indium zinc oxide (amorphous, 2 In per 1 Zn), O atom (bonded to 2 In and 2 Zn; 2.51 Å from the defect) at an O vacancy holding one H (charge +1; as H on metal; the missing O was bonded to 3 In and 1 Zn; nearest metals Zn at 1.8 Å, In at 2.1 Å, In at 2.3 Å, In at 2.6 Å and In at 3.4 Å) by r²SCAN (remark: not checked against measurements; a learned potential made the glass; without the cell's charged background, about 0.2 eV higher per unit of positive charge; with the core hole its sign may differ) → initial-state contribution to the O 1s binding energy shift from the average over O atoms in the defect-free film 0.18 eV, O 1s BE shift (initial state only, same atom, defective minus pristine) 0.37 eV
RP-phase Ca3Sn2O7, stress-free, space group Cmc21, the ideal Ruddlesden-Popper cell's axes a ≤ b, single domain at 0 K and fixed strain by LDA (remark: not checked against measurements) → secant permittivity along c between ±1 MV/cm 14.4, change in c-axis polarization from 0 to 1 MV/cm 1.19 μC/cm2, energy-storage density W at E = 1 MV/cm (E ∥ c) 0.60 J/cm³
Cu (111), bare, reaction Hf(NO3)4 → HfN4O12* (with its ring open) at a full inhibitor layer of butanethiol (bound by BuSH → C4H9S* + ½ H2; 6.1 per nm²), supercell area 1.48 nm², p_gas = 10 Pa by transition-state theory on r²SCAN+rVV10 (remark: not checked against measurements; a higher saddle may lie on the way; a product has no bond to the surface, and might desorb; a surface atom is drawn up, over an unknown barrier; an unconfirmed saddle; with estimated vibrations) → log10 of the reverse rate constant in s⁻¹ at 250 °C -3.2
aqueous oxidation of the Si-Ge bond of SiH2(GeH3)-GeH3 (a cluster model of SiGe) by peracetic acid with HF, one-step oxidation mechanism, with 3 additional explicit waters, etchant as a preformed complex at 1 M by ωB97M-V/SMD//B3LYP-D4 (remark: this method missed its lab check) → G(reactant complex) − G(separated reactants) at 25 °C 21.1 kJ mol⁻¹, Gibbs energy of the transition state relative to the separated reactants (Si-O forms, Ge-O forms, Si-Ge breaks, O-O breaks and 2 H transfers, 25 °C) 118.7 kJ/mol, relative Gibbs energy of the post-reaction complex (25 °C, separated reactants as zero) -406.9 kJ mol⁻¹